We ran LDA (VWN) on MoNi₅ in P6̄2m (at p = 20 GPa) and found that its calculated VBM–CBM gap is 0.00 eV.

When Cd6MgZnS6Se2 in Fmm2 (+1.2% biaxial strain in the (010) plane) is calculated with PBEsol, the calculated VBM–CBM gap is 0.96 eV.

In the lab, unstrained Au (Fm-3m) shows a band gap of 0 eV (a metal, no gap). We ran r²SCAN+D3(BJ) on face-centered cubic Au (uniaxial [110] strain of +1.2%) and found that its calculated VBM–CBM gap is 0.00 eV.

When SrZrTi₂O₇ in C2 is calculated with revTPSS, the calculated VBM–CBM gap is 3.90 eV.

We ran r2SCAN on FrKLaAgCl6 in F-43m and found that its calculated VBM–CBM gap is 3.94 eV.

We ran PBEsol on UCo₆Ge₆ in P6/mmm (uniaxially strained by +2.4% along [112̄0], zero transverse strain) and found that its calculated VBM–CBM gap is 0.00 eV.

When Sr₃Ga₂As₄ in C2/c (-0.8% isotropic strain within the (100) plane) is calculated with HSE06, the calculated VBM–CBM gap is 1.37 eV.

We ran HSE06+D3(BJ) on Hf₃TaS₂Te₅Se in Pm (+3% isotropic strain within the (010) plane) and found that its calculated VBM–CBM gap is 0.00 eV.

When Hf₃MoCo₂Ge₃ in Amm2 is calculated with r2SCAN, the calculated VBM–CBM gap is 0.00 eV.

When MgCdTe2 in Amm2 is calculated with r²SCAN+D3(BJ), the calculated VBM–CBM gap is 1.85 eV.

We ran LDA (VWN) on PoSbBr in P3m1 and found that its calculated VBM–CBM gap is 0.20 eV.

We ran r2SCAN on TaTiAl₆ in Cmme (at p = 8 GPa) and found that its calculated VBM–CBM gap is 0.00 eV.